Calculated properties

* orthorhombic Zn2AgLa (Pnma): r²SCAN unscreened Drude plasma frequency ħω_p 2.99 eV, minimum unscreened plasma energy over polarizations 2.75 eV, lowest plasmon frequency 11.86 eV, Q_LSP (−ε′/ε″) at 633 nm 0.27, total solar absorptance of an opaque surface 36 %, visible light transmission (VLT) through a 10 nm film 23 %
* ScMg2Ag (I4/mmm): r²SCAN real part of the dielectric function at 633 nm -8.5, imaginary part of the dielectric function at 633 nm 16